tetragonal PbTiO3(001) thin film (space group P4mm) with copper (001) top and bottom electrodes shorted together, 17 cation planes thick, TiO2-terminated, fcc Cu electrodes strained to the film, abrupt single-domain model / spin-polarized r²SCAN+rVV10 on geometries relaxed without spin (remark: the same calculation in r2SCAN+rVV10 missed its lab check; the electrode is strained by up to 8.7%; carriers spilled into the film in r2SCAN+rVV10, so barriers and fields reflect a pinned band edge, not the interface; includes any change in the interface's bonding) / change in the electron barrier on polarization switching (pointing away from the electrode minus toward it) 1.00 eV
hydrogen-covered (100) face of Si0.5Ge0.5 (2×1 phase, one H bound to each dimer atom), band of the antisymmetric Hf-N stretch of N bonded to two C and Hf (mixed with the rock of CH3 bonded to C; one mode per cell) at the reacting site after the step Si-H* + Hf(NEtMe)4 → Si-Hf(NEtMe)3* + HNEtMe, cell covering 1.2 square nanometres / r²SCAN+rVV10 (remark: one random arrangement of the alloy; the product may have lower forms) / harmonic wavenumber 578 cm-1 / harmonic wavenumber with D in place of H 503 cm-1
ordered Hf0.5Zr0.5O2 in Pc, No. 7, defect pair of an O vacancy and a Sc-on-Hf substitution, polar orthorhombic phase, alternating Hf/Zr (001) layers, charge state 0, S = 1/2, O site coordinated by 2 Hf and 1 Zr (average distance 2.11 Å), approximately C1 symmetry / r²SCAN on HSE06 geometries / net spin on all the Hf atoms 0.16 electrons / net spin on all the O atoms 0.35 electrons / net spin on all the Sc atoms 0.20 electrons / net spin on all the Zr atoms 0.29 electrons
homogeneous gas reaction in which WHF5 and SiH4 swap ligands to yield WH2F4 and SiH3F / ωB97X-D3(BJ) / activation entropy at 298 K and 1 bar (from separated reactants, singlet path) -156.9 J/(mol K) / zero-point contribution to the activation enthalpy (from separated reactants, singlet path) 11.3 kJ/mol